Computed values

r2SCAN+rVV10 with HSE06 band edges predicts that cubic KI (110) grown on monoclinic HfO$_{2}$ (10-1) has a band offset VBM(KI) − VBM(HfO$_{2}$) of 1.60 eV and a band offset CBM(KI) − CBM(HfO$_{2}$) of 0.646 eV.